Task: estimate the PBE0-D3(BJ)//ωB97X-D3(BJ) result for the reaction Cr(C6H6)(CO)3(g) → Cr(CO)3(g) + C6H6(g) (remark: not checked against measurements; the double hybrid and the other functionals disagree; a ground state's spin is unsure).
Answer: bond dissociation energy (BDE) at 0 K 2.67 eV

Task: estimate the B2GP-PLYP-D3(BJ)//ωB97X-D3(BJ) result for the gas-phase dissociation TiCl3(dmae) → TiCl2(dmae) + Cl (dmae: 2-dimethylaminoethoxo) (remark: not checked against measurements).
Answer: bond dissociation energy (BDE) at 0 K 3.67 eV

Task: estimate the CCSD(T)//ωB97X-D3(BJ) result for the gas-phase dissociation AlMe3(PMe3) → AlMe2(PMe3) + CH3 (remark: not checked against measurements).
Answer: bond dissociation energy (BDE) at 0 K 3.55 eV

Task: estimate the CCSD(T)//ωB97X-D3(BJ) result for the gas-phase dissociation c-C4H3F5 → C4H2F5 (SMILES FC1[CH]C(F)(F)C1(F)F) + H (parent molecule: 1,1,2,2,3-pentafluorocyclobutane) (remark: not checked against measurements).
Answer: bond dissociation energy (BDE) at 0 K 4.42 eV